crystal, symmetry, system, theory, remark, result
the product complex of the gas-phase ligand exchange Ir(acac)(cod) + AlCl3 → Ir(cod)Cl + Al(acac)Cl2, -, "singlet; acac: acetylacetonate, cod: 1,5-cyclooctadiene", PBE0-D3(BJ)//ωB97X-D3(BJ), not checked against measurements, enthalpy at 298 K relative to the separated reactants -187.7 kJ/mol
gaseous NbCl5(py), -, name: pentachloro(pyridine)niobium, G0W0@ωB97X-D3(BJ)//ωB97X-D3(BJ), not checked against measurements, "binding energy of occupied level 1 (counted from the highest, with levels of like energy grouped) 10.4 eV; binding energy of occupied level 2 (counted from the highest, with levels of like energy grouped) 10.4 eV; binding energy of occupied level 3 (counted from the highest, with levels of like energy grouped) 10.9 eV; binding energy of occupied level 4 (counted from the highest, with levels of like energy grouped) 11.0 eV; binding energy of occupied level 5 (counted from the highest, with levels of like energy grouped) 11.2 eV; binding energy of occupied level 6 (counted from the highest, with levels of like energy grouped) 11.3 eV"
AlN(10-10) with NH2 and H coadsorbed one per site on all first-layer Al and N atoms respectively, -, "band of the rock of NH2 bonded to Hf (2 modes per cell) at the reacting site after the step N-H* + N-Hf(NH2)3* → (N)2Hf(NH2)2* + NH3 (earlier: HfCl4 binds at N-H and loses Cl as HCl, then NH3 replaces the grafted group's Cl with NH2, releasing HCl (three times)), A_cell = 0.9 nm²", PBEsol, "not checked against measurements; the product may have lower forms; less sure, as it couples to atoms that were held; rough, from few k-points", "infrared intensity (per cell, summed over both in-plane directions) 410 km/mol"
amorphous In-Zn oxide (In:Zn = 5:1), -, "In atom (bonded to 4 O; to 5 O without the defect; 2.47 Å from the defect) at an O vacancy (charge +2; the missing O was bonded to 4 In; nearest metals In at 2.0 Å, In at 2.5 Å, In at 2.9 Å, In at 3.0 Å and Zn at 3.2 Å)", r2SCAN, "not checked against measurements; a learned potential made the glass; includes a lasting rearrangement of the glass; without the cell's charged background, about 0.2 eV higher per unit of positive charge; with the core hole its sign may differ", initial-state In 1s binding-energy shift (relative to its element's mean in the defect-free film) 0.36 eV; initial-state In 1s binding-energy shift (relative to the same atom without the defect) 0.36 eV
conversion of HF and SiF3(SiH2F) to SiH3F and SiF4 in an aqueous medium, -, "1 M in pure H2O, no dissociation, no explicit solvent waters", LC-ωPBE-D3(BJ)/SMD//B3LYP-D4, checked against only a few measurements; the continuum hydrates HF too weakly, Gibbs energy of reaction at 25 °C -132.6 kJ/mol
"hydroxylated wurtzite ZnO(0001), with 5.6 bridging OH per nm²", -, "surface Zn atom (bonded to 3 O, and to O of the adsorbate; 1.2 Å below the adsorbate-free surface's top heavy atom) beside the adsorbed product of the step O-Sn(NMe2)3* + H2O → O-Sn(NMe2)2(OH)* + HNMe2 (earlier: Sn(NMe2)4 binds at O-H and loses NMe2 as HNMe2), coverage 0.92 per nm²", r2SCAN ΔSCF on r2SCAN+rVV10 geometries, "its lab check passed, but had no case like this; the slab has an unscreened polarization field; the slab's own field lowers the top's lines by roughly 0.2 eV against the substrate's; its calibration, in a metal, may not carry over; the product may have lower forms", "core-level Zn 2p3/2 binding energy (from the vacuum level of the adsorbate-free surface, calibrated to one measured line) 1024.14 eV"
gaseous Cr(CO)5(SMe2), -, name: pentacarbonyl(dimethyl sulfide)chromium, B2GP-PLYP-D3(BJ)//ωB97X-D3(BJ), not checked against measurements; spin-contaminated, adiabatic electron affinity (the anion is in loosely held pieces) 0.27 eV; anion vertical detachment energy (the anion is in loosely held pieces) 2.19 eV
Ta(110) with 0.8 F per nm² on its terrace, -, "etch step *TaOF + *F → TaOF2(g) (the Ta is an adatom, and takes F from the terrace), 1.23 nm² cell", transition-state theory on r2SCAN+rVV10, not checked against measurements; a higher saddle may lie on the way; the products lie above the transition state, log10 of the rate constant of crossing the barrier in s⁻¹ (25 °C) 1.3; log10 of the rate constant of crossing the barrier in s⁻¹ (250 °C) 6.2; log10 of the rate constant of crossing the barrier in s⁻¹ (600 °C) 8.8
clean (111) surface of iridium, -, "band of the antisymmetric Ir-N stretch of NH2 bonded to two Ir (2 modes per cell) at the reacting site after the step N2H4 → NH2* + NH2* (N2H4 dissociates at its N-N bond), A_cell = 1.0 nm²", PBEsol, not checked against measurements; the product may have lower forms, "infrared intensity (per cell, field normal to the surface) 0.1 km/mol"
bond cleavage in (CH3)3CNH2* yielding (CH3)3CNH* and H* on the (110) facet of Mo after preadsorption of 2.3 C5H4Et per nm², -, lateral cell area: 1.75 nm², rev-vdW-DF2, this method missed its lab check on clean surfaces' barriers; any barrier to entering the layer is left out, energy of the transition state relative to the gas-phase reactant 0.00 eV
alpha-Al2O3, R-3c, "Mg on Al's site next to interstitial H, net spin 2 μB at charge +2 and 1 μB at charge +1", HISS, it has rearranged away from the named sites; one charge is never the lowest (negative U); such values missed their lab check, "relaxation energy (charge +2, from the geometry of charge +1) 1.57 eV; Huang Rhys factor (charge +2, from the geometry of charge +1) 23; effective phonon energy (charge +2, along the +2/+1 configuration coordinate) 60 meV; relaxation energy (charge +1, from the geometry of charge +2) 1.69 eV; Huang Rhys factor (charge +1, from the geometry of charge +2) 24; effective phonon energy (charge +1, along the +2/+1 configuration coordinate) 64 meV"
gaseous Ti(CH2Ph)Cl3, -, name: (benzyl)trichlorotitanium, binary-encounter-Bethe (BEB) theory on G0W0 levels//ωB97X-D3(BJ), not checked against measurements, "electron-impact ionization rate coefficient (Maxwellian electrons, kT = 2 eV) 7.9e-16 m³/s; electron-impact ionization rate coefficient (Maxwellian electrons, kT = 3 eV) 6.4e-15 m³/s; electron-impact ionization rate coefficient (Maxwellian electrons, kT = 5 eV) 4.2e-14 m³/s; electron-impact ionization rate coefficient (Maxwellian electrons, kT = 10 eV) 2.2e-13 m³/s"